Calculated properties

| Formula | Symmetry | Functional | Remark | E_rel (reference: P31m ordering, 67% unlike pairs) [meV/atom] |
|---|---|---|---|---|
| trigonal Zn3SiGe2C3S3 | P31c, No. 159 | DFT (LDA) | doubtful: it includes the strain energy of another functional's geometry | 1.981 |